Relaxed structures from a DFT study of the reaction WOCl4* → WOCl3* + Cl* on Si-terminated tetragonal WSi2(112) precovered with 4.8 CH3 per nm²

They can include metastable forms and reference structures, such as a clean host or a free molecule. Learned potentials proposed many of the starting structures, and made any amorphous part.

A slab (C6H18Si60W24), relaxed in rev-vdW-DF2 with the first 48 atoms held:
108
Lattice="12.8777 0 0 -3.2607 9.6582 0 0 0 30" pbc="T T F"
Si 3.079 3.092 6
Si 9.518 3.092 6
Si -0.154 6.311 6
Si 6.285 6.311 6
Si 3.051 9.531 6
Si 9.49 9.531 6
Si 5.51 2.3 6.67
Si 11.949 2.3 6.67
Si 2.276 5.519 6.67
Si 8.715 5.519 6.67
Si -0.957 8.739 6.67
Si 5.482 8.739 6.67
W 1.479 1.485 7.321
W 7.918 1.485 7.321
W 4.685 4.705 7.321
W 11.124 4.705 7.321
W 1.451 7.924 7.321
W 7.89 7.924 7.321
Si 3.887 0.671 7.973
Si 10.326 0.671 7.973
Si 0.654 3.89 7.973
Si 7.093 3.89 7.973
Si 3.86 7.109 7.973
Si 10.299 7.109 7.973
Si 3.085 3.098 8.643
Si 9.524 3.098 8.643
Si -0.148 6.317 8.643
Si 6.29 6.317 8.643
Si 3.057 9.537 8.643
Si 9.496 9.537 8.643
W 5.493 2.283 9.294
W 11.932 2.283 9.294
W 2.26 5.503 9.294
W 8.699 5.503 9.294
W -0.973 8.722 9.294
W 5.465 8.722 9.294
Si 1.462 1.468 9.946
Si 7.901 1.468 9.946
Si 4.668 4.688 9.946
Si 11.107 4.688 9.946
Si 1.435 7.907 9.946
Si 7.874 7.907 9.946
Si 3.893 0.676 10.616
Si 10.332 0.676 10.616
Si 0.66 3.896 10.616
Si 7.099 3.896 10.616
Si 3.866 7.115 10.616
Si 10.304 7.115 10.616
W 3.08 3.11 11.274
W 9.522 3.088 11.266
W -0.135 6.309 11.268
W 6.28 6.316 11.265
W 3.059 9.525 11.289
W 9.485 9.53 11.267
Si 5.517 2.309 11.896
Si 11.94 2.287 11.873
Si 2.276 5.508 11.89
Si 8.684 5.497 11.911
Si -0.947 8.735 11.882
Si 5.404 8.785 11.878
Si 8.036 7.862 12.556
Si 4.699 4.726 12.674
Si 1.46 1.45 12.788
Si 7.899 1.475 12.84
Si 11.096 4.677 12.753
Si 1.424 7.889 12.772
W 3.888 0.691 13.112
W 10.353 7.111 13.138
W 10.373 0.696 13.177
W 0.667 3.894 13.174
W 7.096 3.933 13.173
W 3.872 7.061 13.231
Si 3.094 3.056 13.86
Si 9.482 3.059 13.871
Si -0.178 6.279 13.869
Si 9.509 9.453 13.884
Si 2.916 9.656 13.868
Si 6.217 8.12 14.037
Si 12.02 2.295 14.344
Si 2.272 5.443 14.526
Si 8.918 5.437 14.517
Si -0.894 8.802 14.507
Si 5.488 2.39 14.554
Si 5.976 5.814 14.57
H 3.763 7.471 15.261
C 3.471 8.574 15.342
H 4.317 9.056 15.857
H 2.587 8.525 16
C 5.508 2.143 16.45
C 2.097 5.417 16.435
C 9.108 5.428 16.415
C 5.635 5.719 16.448
C -0.919 8.762 16.412
H 4.738 5.115 16.637
H 10.188 5.373 16.629
H 4.799 1.355 16.745
H 1.03 5.336 16.69
H 2.121 0.115 16.791
H 6.524 1.845 16.761
H 2.606 4.528 16.84
H 8.725 6.367 16.844
H -1.673 8.06 16.796
H 0.072 8.464 16.792
H 8.605 4.574 16.892
H 2.514 6.308 16.926
H 5.46 6.723 16.866
H 5.255 3.067 16.987
H 6.475 5.263 16.987
